| Crystal | Symmetry | Functional | Result |
|---|---|---|---|
| CaMg$_{26}$Se$_{27}$(100) surface | Fm$\bar{3}$m | r2SCAN | surface energy 0.39 J/m² |
| Al$_3$La$_2$Pd$_4$ | Cmce | r²SCAN+rVV10 | shear modulus 33 GPa; Young's modulus 89 GPa |
| zirconium tetrachloride (ZrCl$_4$) | Pca2$_1$ | r²SCAN+rVV10 | magnetic moment 0.00 μB per atom |
| DyNi2Si2 | I4/mmm | r2SCAN | formation energy -0.89 eV per atom |
| TlCdHfF7 | Cmcm | PBE0 | formation energy -3.10 eV per atom |
| Ag$_2$S$_4$SiZn | Pc | r2SCAN | binding energy of a hydrogen-like donor 46.0 meV; orbital radius of a hydrogen-like donor 18.4 Å; static permittivity that screens a point charge 8.5 |
| RuTi$_3$(112) surface | Immm | LDA | surface energy 2.40 J/m² |
| RbC$_4$O$_3$N$_2$H$_4$Cl | P2$_1$/c | HSE06 | calculated band gap 4.87 eV |
| Pb5Zr4TiO15 | Cm | r²SCAN+rVV10 | density 7.90 g/cm³; energy above competing phases 30 meV/atom; cohesive energy 6.21 eV/atom |
| Ba2ZnP2 | Ibam | r2SCAN | density 4.65 g/cm³; energy above competing phases -53 meV/atom; cohesive energy 3.57 eV/atom |
| K3Au3I8 | C2/c | HSE06 | calculated least direct gap 1.11 eV; calculated band gap with spin-orbit coupling 1.09 eV |
| PtSiZr(013) surface | Pnma | PBEsol | surface energy 2.28 J/m² |